Calculated properties

At the ωB97X-D3(BJ) level, the gas-phase reaction Hf(N(CH$_{3}$)$_{2}$)4 + H$_{2}$O$_{2}$ → Hf(N(CH$_{3}$)$_{2}$)3(OOH) + HN(CH$_{3}$)$_{2}$ shows a Hf-N distance (reacting bond in the first reactant) of 2.05 Å, a Hf-N Mayer bond order (reacting bond in the first reactant) of 1.04, a Hirshfeld charge on the Hf in the first reactant of 0.70 e, a H-O distance (reacting bond in the second reactant) of 0.97 Å and a H-O Mayer bond order (reacting bond in the second reactant) of 0.98.